[PET-OMAD-S (machine-learned potential)] Sn2Cd2As2PSb (space group C2): B_0 = 53 GPa
[r2SCAN] PtPdBa2Ge6 (space group Amm2): B_0 = 79 GPa
[PBEsol] AgAlTe2 (silver aluminum telluride) (space group P3m1): B_0 = 58 GPa
[HSE06] MgAuZn2 (space group I4/mmm): B_0 = 86 GPa